DFT results

- SrPt6Ga4 intermetallic in #187, substitutional lead on the gallium site (Pb_Ga) (9-fold site), 1 of 12 replaced: GGA-PBEsol substitutional energy 2.49 eV
- HfTiSe3Te in #156, substitutional antimony on the tellurium site (Sb_Te), 1 of 4 replaced: HSE06+D3(BJ) (remark: doubtful: it includes the strain energy of another functional's geometry) substitutional energy 1.34 eV